Simulation summary

## Ga2PdPtLa in P4/nmm, (100) surface plane, film 4.3 angstroms in thickness
HSE06 results
calculated electronic band gap: 0.00 eV

## Al2Ga3In3As8 in Cm, silicon at the aluminum position (site 1 of 2), on 1 of 6 sublattice sites
r2SCAN results
calculated maximum gap around the Fermi energy: 0.270 eV
calculated energy gap between occupied and unoccupied states: 0.000 eV

## alpha-CaB2H8 in Fddd, neutral vacancy on the hydrogen sublattice (site 1 of 2), calculated in a cell of 44 atoms
GW (G0W0@HSE06) results
remark: doubtful
calculated maximum gap around the Fermi energy: 4.366 eV

## Te2As2S in R-3m
r2SCAN+rVV10 results
remark: doubtful
orientationally averaged effective hole mass (harmonic average): 0.287 m₀

## La5B2N4O2 in P-1, neutral vacancy on the lanthanum sublattice (6-fold site), 26-atom cell, chemical potentials of the pure elements
OFR2 results
remark: doubtful: it includes the strain energy of another functional's geometry
defect formation energy: 2.94 eV

## 4H-ZnS
DSH results
calculated maximum gap around the Fermi energy: 4.043 eV
calculated energy gap between occupied and unoccupied states: 4.043 eV
experiment: band gap = 3.85 eV (4H)

## Cd3S2Se in Fdd2, antimony at the selenium position, on 1 of 4 sublattice sites
PBEsol results
ΔE_sub: 2.31 eV

## Nb2W3Si3C8 in P3m1
PBEsol results
mean density of states in a window of roughly ±0.4 eV centred on E_F: 0.471 states/eV per atom

## Al3Ga5As4Sb4 in Cm, neutral arsenic antisite on the antimony site (site 3 of 4), 32-atom cell, chemical potentials of the pure elements
MACE-MPA-0+D3(BJ) (machine-learned potential) results
defect formation energy: -0.57 eV

## BiNbZr2 in P4/mmm, (110) surface plane, film 15.5 angstroms in thickness
AM05 results
remark: doubtful: it includes the strain energy of another functional's geometry
surface energy σ: 1.38 J m⁻²

## InZnCa in P-62m, (10-10) surface plane, film 12.6 angstroms in thickness
vdW-DF2 results
mean density of states in a window of roughly ±0.2 eV centred on E_F: 0.607 states/eV per atom

## AlNb4SiC2 in P-6m2, (11-20) surface plane, film 4.7 angstroms in thickness
r2SCAN results
average nearest-neighbor distance ⟨d_NN⟩: 2.243 Å
distance between the top and bottom atomic planes of the slab: 3.412 Å
minimum nearest-neighbour distance: 2.050 Å